Computed values

We ran DFT (PBEsol) on RbMg4PAs2 [P4/mmm] (lattice parameters set to CsMg4PAs2 values) and found that its GH is 13.95 GPa, its VRH-averaged elastic modulus E is 35.28 GPa, its elastic modulus C11 is 79.80 GPa, its elastic modulus C12 is 12.22 GPa and its elastic modulus C13 is 5.60 GPa.